| formula | space group | theory | result |
|---|---|---|---|
| BiAl2S4 | P4/nnc | r2SCAN | highest zone-centre vibrational wavenumber excluding the longitudinal-optical (LO) shift 528 cm-1; dominant Raman peak position (120–400 cm⁻¹ window) 200 cm-1; differential Raman cross-section per unit volume of the most intense peak between 120 and 400 cm⁻¹ 950.6 10⁻⁹ per cm and steradian; total Raman efficiency S_tot in the 120–400 cm⁻¹ window without LO lines 1636.8 10⁻⁹ per cm and steradian; Raman area ratio A_peak/A_total (strongest peak within 120–400 cm⁻¹ over full spectrum) 27 % |
| AgCsO | No. 139 | r2SCAN+rVV10 | highest zone-centre vibrational wavenumber excluding the longitudinal-optical (LO) shift 504 cm-1; frequency ω of the phonon with the highest Raman intensity 87 cm-1; absolute Raman efficiency of the dominant line at wavenumbers greater than 50 cm⁻¹ 287.9 10⁻⁹ per cm and steradian; total Raman efficiency S_tot for shifts above 50 cm⁻¹ without LO lines 645.2 10⁻⁹ per cm and steradian; area fraction of the strongest peak in the Raman spectrum 45 % |
| YInS3 | R-3 | r2SCAN+rVV10 | highest zone-centre vibrational wavenumber excluding the longitudinal-optical (LO) shift 340 cm-1; absolute Raman efficiency of the dominant line at wavenumbers greater than 50 cm⁻¹ 476.0 10⁻⁹ per cm and steradian; total Raman efficiency S_tot for shifts above 50 cm⁻¹ without LO lines 1911.3 10⁻⁹ per cm and steradian; area fraction of the most intense Raman band among all bands above 50 cm⁻¹ (excluding longitudinal modes) 25 % |
| dolomite-type barium titanium borate | - | r2SCAN | highest zone-centre vibrational wavenumber excluding the longitudinal-optical (LO) shift 1233 cm-1; dominant Raman peak position (120–400 cm⁻¹ window) 376 cm-1; differential Raman cross-section per unit volume of the most intense peak between 120 and 400 cm⁻¹ 200.0 10⁻⁹ per cm and steradian; total Raman efficiency S_tot in the 120–400 cm⁻¹ window without LO lines 391.0 10⁻⁹ per cm and steradian; integrated intensity of the strongest Raman peak between 120 and 400 cm⁻¹ relative to the total above 50 cm⁻¹ (LO modes excluded) 27 % |
| Cl3FSn | No. 20 | r2SCAN+rVV10 | highest zone-centre vibrational wavenumber excluding the longitudinal-optical (LO) shift 477 cm-1; dominant Raman peak position (120–400 cm⁻¹ window) 359 cm-1; differential Raman cross-section per unit volume of the most intense peak between 120 and 400 cm⁻¹ 336.4 10⁻⁹ per cm and steradian; total Raman efficiency S_tot in the 120–400 cm⁻¹ window without LO lines 371.2 10⁻⁹ per cm and steradian; Raman area ratio A_peak/A_total (strongest peak within 120–400 cm⁻¹ over full spectrum) 39 % |
| As2Cu2NaY | No. 164 | r2SCAN | highest zone-centre vibrational wavenumber excluding the longitudinal-optical (LO) shift 237 cm-1; wavenumber of the softest optical phonon 87 cm-1; vibrational frequency of sodium moving in phase with its own copies 139 cm-1 |
| LiIO2F2 | P21 | r2SCAN+rVV10 | highest zone-centre vibrational wavenumber excluding the longitudinal-optical (LO) shift 851 cm-1; differential Raman cross-section per unit volume of the most intense peak between 120 and 400 cm⁻¹ 36.3 10⁻⁹ per cm and steradian; total Raman efficiency S_tot in the 120–400 cm⁻¹ window without LO lines 277.6 10⁻⁹ per cm and steradian; Raman area ratio A_peak/A_total (strongest peak within 120–400 cm⁻¹ over full spectrum) 4 % |
| potassium indium tungstate (KInW2O8) | No. 164 | r2SCAN | highest zone-centre vibrational wavenumber excluding the longitudinal-optical (LO) shift 1018 cm-1; dominant Raman peak position (120–400 cm⁻¹ window) 338 cm-1; differential Raman cross-section per unit volume of the most intense peak between 120 and 400 cm⁻¹ 82.3 10⁻⁹ per cm and steradian; total Raman efficiency S_tot in the 120–400 cm⁻¹ window without LO lines 128.9 10⁻⁹ per cm and steradian; Raman area ratio A_peak/A_total (strongest peak within 120–400 cm⁻¹ over full spectrum) 25 % |